Ag<sub>3</sub>In<sub>4</sub>O<sub>8</sub> [No. 166] was studied in DFT-r2SCAN, where its formation energy equals -1.19 eV atom⁻¹. Ta<sub>2</sub>VSe<sub>2</sub>S<sub>4</sub> [No. 8] was studied in r²SCAN+rVV10, where its formation energy equals -1.09 eV atom⁻¹. Within DFT-r2SCAN, Ba8Ta7O24 [P-3m1] is found to have a formation energy of -3.25 eV atom⁻¹. Ni4Sn3Sb9 [Cm] was studied in DFT-r2SCAN, where its formation energy equals -0.13 eV atom⁻¹.